We ran r2SCAN on Mn2Ni4AlSn (P4/mmm) and found that its volume per atom is 13 Å3/atom.
When orthorhombic Cs₂SrICl₃ (Pbcm, #57) is calculated with r2SCAN+rVV10, the volume per atom is 41 Å3/atom.